Compound  Space group  System  Functional  Result
W$_{2}$NiAl$_{3}$  R$\bar{3}$m  -1.5% uniaxial strain along [0001]  LAK  average DOS within approximately ±0.2 eV of the Fermi level 0.376 states/eV per atom
Ag$_{4}$Mg$_{2}$InGa  P4/mmm  -  LDA  average DOS within approximately ±0.2 eV of the Fermi level 0.209 states/eV per atom
Hf$_{4}$CuGa  I422  on the lattice of Ta4CuGa  r²SCAN  average DOS within approximately ±0.2 eV of the Fermi level 0.983 states/eV per atom
RuSi  P4/nmm  -  OFR2  average DOS within approximately ±0.2 eV of the Fermi level 0.518 states/eV per atom; mean carrier speed at the Fermi energy 3.474 10⁵ m/s
Cr2Mn3Al  P4/mmm  -  HSE06  average DOS within approximately ±0.2 eV of the Fermi level 0.219 states/eV per atom; Hill-averaged shear modulus G$_{H}$ 178.3 GPa; polycrystalline Young's modulus (Hill) 435.9 GPa; second-order elastic constant C$_{11}$ 549.2 GPa; second-order elastic constant C$_{12}$ 126.7 GPa; second-order elastic constant C$_{13}$ 131.7 GPa
LaSc$_{2}$Ga$_{3}$  P4/mmm  -  rev-vdW-DF2  average DOS within approximately ±0.2 eV of the Fermi level 0.513 states/eV per atom
TiNi$_{6}$In  P4/mmm  -  HSE06  average DOS within approximately ±0.2 eV of the Fermi level 0.523 states/eV per atom
LiAg$_{2}$Al  Fm$\bar{3}$m  -  optB88-vdW  average DOS within approximately ±0.2 eV of the Fermi level 0.277 states/eV per atom; mean carrier speed at the Fermi energy 12.02 10⁵ m/s